Computed values

Crystal & Space group & Functional & Shear modulus [GPa] & Young's modulus [GPa] & measured \\
\hline
orthorhombic Al2Ni7O10 & Pmma & r2SCAN+U & 111 & 282 & - \\
hexagonal Be3SrO4 & P-62c & r²SCAN & 84.9 & 214 & - \\
tetragonal La4O5Te & I-4 & r²SCAN & 37 & 100 & - \\
cubic ZnWTi2 & Fm-3m & r²SCAN & 58 & 154 & - \\
orthorhombic V2RhScO8 & Pnnm & r2SCAN+U & 51 & 130 & - \\
trigonal Al2Tl2Hf8N5 & P-3m1 & r²SCAN & 93 & 232 & - \\
orthorhombic GaNiY2 & Amm2 & GGA-PBEsol & 23 & 62 & - \\
CsTi4Ta6In4 & P4/mmm & GGA-PBEsol & 17 & 46 & - \\
AcNi2As2 & Pnma & GGA-PBEsol & 51 & 133 & - \\
rhombohedral calcium orthosilicate & R-3 & r²SCAN & 19 & 53 & Ca2SiO4 (phase not stated): Young's modulus = 140 GPa \\
PrCuO2 & R-3m & r²SCAN & 27 & 76 & - \\
monoclinic Hf3Lu2N6 & C2/m & r²SCAN & 139 & 335 & - \\
rhombohedral potassium metaaluminate & R-3m & r²SCAN & 87 & 216 & - \\
NbTeBr & C2/m & r2SCAN+D4 & 18 & 46 & - \\
monoclinic beryllium difluoride & C2/m & r2SCAN+rVV10 & 12 & 26 & - \\
LaTiN2 & Pmmn & r²SCAN & 86 & 221 & - \\